Simulation summary

Compound & Space group & Case & Method & Result \\
\hline
tetragonal ZrNi$_{6}$Al & #123 & +3% equibiaxial strain in (110) & DFT (r2SCAN) & volume 12.3 Å³/atom \\
GaAlP2 & P-4m2 & -1.6% biaxial strain in the (110) plane & DFT (r2SCAN) & strain normal to the (110) plane 1.458 % \\